Calculated properties

At the HSE06 hybrid DFT level, a zinc-on-aluminum substitution next to a zinc-on-aluminum substitution (ZnAl–ZnAl) in α-alumina [R$\bar{3}$c] (global-minimum configuration found for each charge state) (remark: the spin is unsure; its two charges lie on unlike sites or axes; not checked against measurements) shows a transition level above valence band (+1/0) of 0.56 eV, a pressure coefficient of the transition level's height above the valence band (+1/0) of 8 meV/GPa and a pressure coefficient of the transition level's depth below the conduction band (+1/0) of 44 meV/GPa. At the r²SCAN+rVV10 level, a ruthenium-on-aluminum substitution (RuAl) in Al$_4$Sb$_3$As [P$\bar{4}$3m] (chemically ordered alloy) shows a Bader charge of the Ru atom (defect charge +1) of -0.12 e and a Bader charge of the Ru atom (defect charge 0) of -0.13 e. According to HSE06 (relaxed in HSE06), an O vacancy with one H inside, in amorphous InWO (cation ratio In:W = 5:1) (remark: a learned potential made the glass; not checked against measurements; in r2SCAN it would probably ionise first at some sites) has a standard deviation over sites of the lowest single-hop barrier (charge +1, from H on metal to a hydroxyl) of 0.28 eV and a standard deviation over sites of the lowest single-hop barrier (charge +1, H moves among the metals) of 0.71 eV. At the PBEsol on r²SCAN geometries level, vacancy-mediated vanadium diffusion in Ti$_3$SiC$_2$ (titanium silicon carbide) [P6$_3$/mmc] (replacing silicon, with a silicon-site vacancy as its partner) (remark: the same calculation in r2SCAN missed its lab check; diffusion in real samples may be far faster) shows an activation energy of diffusion with equilibrium vacancies (against bulk Si) of 3.39 eV. At the B2GP-PLYP-D3(BJ)//ωB97X-D3(BJ) level, the gas-phase dissociative ionization e⁻ + NbCl5(PMe3) → NbCl5⁺ + PMe3 + 2 e⁻ (remark: not checked against measurements) shows a thermochemical threshold energy at 0 K of 11.64 eV. At the HSE06 hybrid DFT level, a magnesium-on-hafnium substitution next to a tungsten-on-hafnium substitution (MgHf–WHf) in HfZrO$_4$ (HZO) [Pc] (alloy with ordered site occupancies, energetically preferred defect structure taken separately for each charge) (remark: not checked against measurements) shows a relaxation volume (charge -2, Fermi level at the valence band top) of -0.5 Å³ and a relaxation volume (charge -2, Fermi level at the conduction band bottom) of -4.0 Å³. At the LDA on r²SCAN+rVV10 geometries level, a vacuum-separated Hf$_{0.5}$Zr$_{0.5}$O$_2$ ($\bar{1}$11) slab containing 6 cation layers and constructed from the monoclinic structure (space group P21/c) (Hf and Zr in alternate planes, 2×1 cell, bare, doped with 2 La for Hf and 1 O vacancy per 88 Å² cell, dopants in the second cation layer) (remark: the same calculation in r2SCAN+rVV10 missed its lab check) shows a segregation energy from the film's middle (negative if favorable) of -0.201 eV per La. At the ωB97M-V//ωB97X-D3(BJ) level, gaseous CoCp(CO)(SMe2) (name: carbonyl(cyclopentadienyl)(dimethyl sulfide)cobalt) (remark: spin-contaminated) shows a Co 3d share of the extra electron's orbital in the fragmented anion of 65 %, a Co 4s share of the extra electron's orbital in the fragmented anion of 21 %, a C 2p share of the extra electron's orbital in the fragmented anion of 8 % and a root-mean-square radius of the extra electron's orbital in the fragmented anion of 1.4 Å. According to HSE06 hybrid DFT, Re on Mg's site in MgO [Fm-3m] (net spin 1 μB at charge 0 and 0 μB at charge -1) has a mass-weighted displacement ΔQ between the charge states (0/-1) of 1.13 amu^½ Å and a largest displacement of an atom between the charge states (0/-1) of 0.09 Å. According to r²SCAN on HSE06 geometries, the calcium interstitial (Ca$_{\mathrm{i}}$) in diamond cubic silicon [Fd$\bar{3}$m] (charge 0, spin 1, about C3v symmetry, nucleus: Si with 4 Si at 2.33 to 2.49 Å and 1 Ca at 2.82 Å, 2.82 Å from the atom with the most spin, mean of 3 alike) (remark: probably depends on the cell's size) has a net spin on the atom (in its Voronoi cell) of 0.072 electrons. According to HSE06 on r²SCAN geometries, a Zn atom (neighbours O at 1.93, 1.95 and 2.05 Å; H at 1.72 Å; nearest metal Zn at 2.81 Å; 1.72 Å from the defect) at an O vacancy with one H 3.3 Å away (charge 0; as H on metal; the missing O was bonded to 1 In and 2 Zn; the metals nearest to the vacant site are In at 2.0 Å, In at 2.0 Å, In at 2.6 Å, In at 2.7 Å and In at 3.8 Å) in amorphous In-Zn oxide (In:Zn = 2:1) (remark: a learned potential made the glass; it may ionize in a larger cell; this form is never the stable one in HSE06) has a net s spin on the atom (in its PAW sphere) of 0.005 electrons, a net p spin on the atom (in its PAW sphere) of 0.011 electrons and a net d spin on the atom (in its PAW sphere) of 0.004 electrons. At the r²SCAN+rVV10 level, the reaction Si-O + H2 → Si-H + H-O of one molecule with one Si-O bond in MgSiO$_3$ in non-crystalline form (activated complex, typical bond of 1.63 Å, Si bonded to 4 O, leaving O to 1 Si and 2 Mg at 117° and 125° to it) (remark: a learned potential made the glass; other bonds change too; the highest of 3 saddles; a higher saddle may lie on the way) shows a distance from the attacked Si to the leaving O of 1.75 Å, a distance from the attacked Si to the molecule's attacking H of 2.17 Å, a distance from the molecule's attacking H to the transferred H of 1.62 Å and a distance from the leaving O to the transferred H of 0.99 Å. According to RPBE, a single Au adatom on Ru(0001) under 3% of biaxial tension (remark: not checked against measurements) has a hopping diffusion barrier in the easiest direction of 0.097 eV. According to r2SCAN meta-GGA, an O atom (bonded to 1 Ga and 2 Zn; 3.62 Å from the defect) at interstitial H (charge -1; as H on metal; nearest metals Zn at 1.7 Å, Zn at 1.8 Å, Zn at 2.3 Å, Zn at 2.4 Å and Zn at 2.7 Å) in amorphous Ga-Zn oxide (Ga:Zn = 1:1) (remark: such values missed their lab check; a learned potential made the glass; usually not the lowest form at this charge; includes a lasting rearrangement of the glass) has a quadrupole coupling C_Q of ¹⁷O of 4.72 MHz and a field-gradient asymmetry η of 0.65. According to r²SCAN+rVV10//rev-vdW-DF2, HCl(ad) → Cl(ad) + H(ad) on the Si-terminated Mo$_3$Si(110) slab pre-dosed with 8.9 C per nm² (supercell area of 1.35 nm²) (remark: the same calculation in rev-vdW-DF2 missed its lab check on clean surfaces' barriers; the surface itself rearranges; may include a further rebuilding of the surface) has an activation barrier from the adsorbed reactant of 0.21 eV and a reverse activation barrier from the separately adsorbed products of 2.04 eV. According to ωB97M-V//r²SCAN+rVV10, the reaction In(CH3CN)* + 3 F* → In vacancy + InF3(CH3CN)(g) at a top In atom (originally bonded to 6 F) on InF$_3$ surface with (01$\bar{1}$2) orientation (1.17 nm² supercell) (remark: not checked against measurements) has a desorption energy of the etch product of 4.55 eV.